Task: estimate the PBEsol result for indium gallium zinc oxide (InGaZnO₄) [R3m, rhombohedral] (-1.5% uniaxial strain along [1-100]) (remark: doubtful).
Answer: average high-frequency dielectric constant 4.614 and zero-frequency electronic refractive index (directional average) 2.148
In the lab, unstrained InGaZnO4 (phase not stated) shows an electronic permittivity of 3.6.

Q: What does PBEsol give for intermetallic TaZr₃Mo₃Al [R3, rhombohedral]?
A: The elastic constant C33 is 238.6 GPa, the elastic constant C44 is 61.66 GPa, the ν_VRH is 0.340, the isotropic aggregate VP is 5.156 km/s, the aggregate shear-wave velocity VS is 2.536 km/s and the elastic Debye temperature θD is 324.6 K.

Q: What does PET-OMat-S (machine-learned potential) give for V3Mo2 [R-3m] (remark: without LO-TO splitting)?
A: The ω_max(Γ) is 261 1/cm.

Task: estimate the HSE06 result for K2PbSSe [P21/m].
Answer: calculated band-gap energy 1.75 eV